With PBEsol, we obtain for orthorhombic titanium monosilicide (space group Cmmm, #65) (-1.2% (100) biaxial strain) an average volume per atom of 14.0 Å^3/atom.
Calculations on Hg3BN3 (space group P4/mmm) with r²SCAN yield an average volume per atom of 14.4 Å^3/atom.